WC run on NaLi3F4 (Pm-3m) (remark: doubtful: it includes the strain energy of another functional's geometry) finished: formation energy referenced to the Fm-3m phases of LiF and NaF = 71.72 meV/atom
r²SCAN run on orthorhombic NaLi2F3 (Immm) (remark: doubtful: it includes the strain energy of another functional's geometry) finished: formation energy referenced to the Fm-3m phases of LiF and NaF = 49.31 meV/atom
PBEsol run on orthorhombic Na2LiF3 (Immm) (remark: doubtful: the cell and its end members may not have kept one structure) finished: formation energy referenced to the Fm-3m phases of LiF and NaF = 43.60 meV/atom